Calculated properties

[Ni(C₃H₂O₄)(H₂O)₄] (solvent: water), octahedral, triplet, ligand bound by 2 carboxyl O; ligand, in any protonation state: malonate by ωB97M-V/SMD//B3LYP-D4 with no outer waters => Wiberg index of the nickel–carboxyl oxygen bond 0.21, minimum Ni–water Wiberg bond order 0.14, max. WBI(Ni–OH2) 0.15